HSE06-D3(BJ)//r2SCAN+rVV10 gives the reaction O-Zr(NMe2)2(OH)* + H2O → O-Zr(NMe2)(OH)2* + HNMe2 (co-reactant's ligand exchange; following O-H* + Zr(NMe2)4 → O-Zr(NMe2)3* + HNMe2 and then O-Zr(NMe2)3* + H2O → O-Zr(NMe2)2(OH)* + HNMe2; the grafted Zr is bonded to one O and one OH of the surface) on OH-terminated α-cristobalite SiO$_{2}$(101) with 4.9 OH nm⁻² as single silanols (1.63 nm² cell) (remark: r2SCAN+rVV10 missed its lab check on barriers; a barrierless path may exist; a lower path may exist) an activation barrier (from the adsorbed state) of 0.41 eV, a transition-state energy (relative to the separated reactants) of -0.29 eV, a reverse barrier (from the adsorbed products) of 0.93 eV and an overall barrier (largest rise from any state to a later one, desorption included) of 0.85 eV.
rev-vdW-DF2//r2SCAN+rVV10 predicts that the etch step (*Ge)2(*GeBr)GeBr + HF(g) → (*Ge)2(*GeBr)GeF + HBr(g) (HF replacing Br) on Br-terminated Ge(100)-(2×1) (one Br per dimer atom) (1.28 nm² cell) (remark: r2SCAN+rVV10 missed its lab check on barriers) has an activation barrier (from the adsorbed state) of 1.02 eV, a transition-state energy (relative to the separated reactants) of 0.80 eV, a reverse barrier (from the adsorbed products) of 0.49 eV and an overall barrier (largest rise from any state to a later one, desorption included) of 1.02 eV.